[hybrid DFT (HSE06)] In4HgSe3 [Pmn21], (110) surface, 12.0 Å film: E_vac − E_VBM = 4.41 eV
[DFT (r2SCAN)] EuOF [R-3m], (0001) surface, 6.4 Å film: E_vac − E_VBM = 6.09 eV
[PBEsol+D3(BJ)] potassium magnesium hydride K2MgH4 [I4/mmm], (001) surface plane, 20.1 Å film: E_vac − E_VBM = 3.51 eV
[BEEF-vdW] BiSb2GaSe6 [Cm], sheet, 3 layers (remark: doubtful): E_vac − E_VBM = 5.73 eV
[HSE06+D3(BJ)] titanium molybdenum sulfide TiMo2S6 [Cm], ultrathin sheet, 1 layer: E_vac − E_VBM = 6.55 eV
[hybrid DFT (HSE06)] InAl3As2Sb2 [P3m1], (11-20) surface, 10.6 Å film: E_vac − E_VBM = 5.15 eV
[AM05] tetragonal magnesium fluoride, (110) surface plane, 13.1 Å film: E_vac − E_VBM = 8.57 eV
[r2SCAN+D3(BJ)] indium gallium aluminum nitride In3GaAl2N6 [C2], (100) surface plane, 5.0 Å film: E_vac − E_VBM = 5.18 eV
[r2SCAN+rVV10] BaPdO3 [C2/m], (100) surface, 9.7 Å film: E_vac − E_VBM = 3.99 eV
[DFT (LDA)] Ba2SeH2 [P-3m1], (10-11) surface, 6.9 Å film: E_vac − E_VBM = 3.82 eV
[hybrid DFT (HSE06)] NaSe (sodium diselenide) [P6_3/mmc], (11-20) surface plane, 11.6 Å film: E_vac − E_VBM = 4.79 eV
[DFT-PBEsol] K2S3 (potassium trisulfide) [Cmc2_1], (100) surface plane, 10.8 Å film: E_vac − E_VBM = 4.78 eV
[DFT (r2SCAN)] tantalum vanadium oxide TaVO5 [P4/n], (100) surface plane, 13.6 Å film: E_vac − E_VBM = 7.71 eV
[DFT-PBEsol] magnesium zinc sulfide MgZnS2 [P3m1], (11-20) surface plane, 5.8 Å film: E_vac − E_VBM = 6.20 eV
[DFT (r2SCAN)] SrMnTeO6 [P312], (11-20) surface, 5.1 Å film: E_vac − E_VBM = 6.50 eV
[DFT (LDA)] CdGaNO [Pca2_1], (100) surface plane, 11.6 Å film: E_vac − E_VBM = 5.73 eV
[DFT-PBEsol] AuAsTe [C2/m], (100) surface plane, 5.7 Å film: E_vac − E_VBM = 4.70 eV
[hybrid DFT (HSE06)] Ga3AlP3Sb [R3m], (11-20) surface plane, 4.0 Å film: E_vac − E_VBM = 5.91 eV
[HISS] MgB2S4 [I4/m], (101) surface, 12.3 Å film: E_vac − E_VBM = 7.18 eV
[DFT-PBEsol] SrZnAsF, thin (100)-oriented layer, about 8 Å thick, with P for the outermost As: E_vac − E_VBM = 3.65 eV
[HSE06+D3(BJ)] IrSF [P3m1], ultrathin sheet, 2 layers (remark: doubtful): E_vac − E_VBM = 5.66 eV
[DFT-PBEsol] MgCdSeTe [Cc], (010) surface, 4.4 Å film: E_vac − E_VBM = 5.85 eV
[DFT-PBEsol] P2WO8, substitutional Si impurity at the P site in a sheet, 1 in 6 (remark: doubtful): E_vac − E_VBM = 9.19 eV
[HSE12s] Zr2N2O [C2/m], (010) surface, 4.3 Å film: E_vac − E_VBM = 5.42 eV
[HSEsol] In2Sb4Se4Te5 [Cm], ultrathin sheet, 1 layer: E_vac − E_VBM = 5.50 eV
[hybrid DFT (HSE06)] sodium silver fluoride NaAgF2 [C2/m], (100) surface plane, 5.4 Å film: E_vac − E_VBM = 6.78 eV
[rev-vdW-DF2] Zr3S2Se4, neutral S antisite on the Se site (site 2 of 2) in a sheet, 27-atom cell: E_vac − E_VBM = 6.11 eV
[sX-LDA] barium vanadium oxide Ba2VO4 [I4/mmm], (001) surface plane, 6.6 Å film (remark: doubtful: this k-mesh is coarse for a metal): E_vac − E_VBM = 3.98 eV
[DFT-PBEsol] In5N2PAs2 [R3m], (11-20) surface plane, 5.9 Å film: E_vac − E_VBM = 5.05 eV
[DFT-PBEsol] beryllium zinc sulfide BeZnS2 [Pmn2_1], (010) surface plane, 7.2 Å film: E_vac − E_VBM = 6.01 eV
[DFT (LDA)] SiN2 [Pa-3], (110) surface, 6.3 Å film: E_vac − E_VBM = 5.89 eV
[DFT-PBEsol] GaVO4 (gallium vanadate) [Cmcm], (110) surface plane, 13.8 Å film: E_vac − E_VBM = 4.25 eV